crystal & symmetry & functional & result \\
\hline
Bi2ScIrO8 & Cmmm & r2SCAN & second-order elastic constant C$_{11}$ 295 GPa; second-order elastic constant C$_{12}$ -20.0 GPa; second-order elastic constant C$_{13}$ 141 GPa; second-order elastic constant C$_{22}$ 264 GPa; second-order elastic constant C$_{23}$ 92.8 GPa; second-order elastic constant C$_{33}$ 291 GPa \\
VPd$_{6}$Cd & P4/mmm & r2SCAN & volume 15.1 Å^3/atom \\
Ba$_{3}$RhAg & P2$_{1}$/m & r2SCAN & mean Bader charge on barium atoms 0.98 e; mean Bader charge on rhodium atoms -1.66 e; mean Bader charge on silver atoms -1.29 e \\
YCo2Cu & R3m & r2SCAN & average Bader volume per Y atom 16.1 Å3; average Bader volume per Co atom 16.4 Å3; average Bader volume per Cu atom 16.9 Å3 \\
ScMg$_{3}$ & P6$_{3}$/mmc & r2SCAN & bare intraband plasma frequency ħω_p 4.21 eV; unscreened plasma energy (minimum over polarisation directions) 4.14 eV; lowest plasmon energy ħω_pl 11.53 eV; plasmonic figure of merit −ε′/ε″ at 633 nm 0.69; opaque-surface solar absorptance α$_{sol}$ 35 %; visible light transmittance of a 10 nm film 32 % \\
BaCu$_{2}$HfS$_{4}$ & I222 & r²SCAN shifted to the HSE06 gap & n$_{∞}$ 2.41; optical permittivity ε$_{opt}$ 5.82; index of refraction at 589 nm 2.60; Δn (long-wavelength limit) 0.059; birefringence Δn at 589 nm 0.087; direct absorption onset at α = 1 μm⁻¹ 2.58 eV \\
MgZn$_{3}$S$_{4}$ & Pm & r2SCAN & second-order elastic constant C$_{11}$ 133 GPa; second-order elastic constant C$_{12}$ 44.1 GPa; second-order elastic constant C$_{13}$ 46.0 GPa; second-order elastic constant C$_{22}$ 115 GPa; second-order elastic constant C$_{23}$ 55.1 GPa; second-order elastic constant C$_{33}$ 115 GPa \\
La2YBi2 & P4/mbm & r²SCAN+rVV10 & second-order elastic constant C$_{11}$ 93.9 GPa; second-order elastic constant C$_{12}$ 34.2 GPa; second-order elastic constant C$_{13}$ 35.4 GPa; second-order elastic constant C$_{33}$ 86.2 GPa; second-order elastic constant C$_{44}$ 41.9 GPa; second-order elastic constant C$_{66}$ 36.3 GPa \\